Calculated properties

| Crystal | System | Method | Remark | net Mo growth per cycle at 300 °C [atoms/nm²] | net Mo growth per cycle at 400 °C [atoms/nm²] |
|---|---|---|---|---|---|
| thermal-mode ALD Mo on Mo(110) (precursor: MoOCl3, co-reactant: CO) | doses: 10 Pa for 2 s then 100 Pa for 10 s, with 5 s purges | a mean-field microkinetic model on optB88-vdW//rev-vdW-DF2 (worse than guessing on published processes) | this model missed its lab check; saturation is unsure, as dense layers rebuild the surface; no growth of Mo, with solid C favoured; that may be false, as this functional puts deposition too far uphill; not yet steady | 0.013 | 0.078 |